[r²SCAN+rVV10] bare monoclinic HfO2(-111), F atom (bonded to 2 Hf of the surface; F-surface Hf 2.11 to 2.14 Å) of the adsorbed product of the step WF5* → WF4* + F* (earlier: WF6 dissociates at its bond to F), coverage 0.76 per nm² (remark: the product may have lower forms): height z (z = 0 at the top heavy atom of the adsorbate-free surface) = 0.0 Å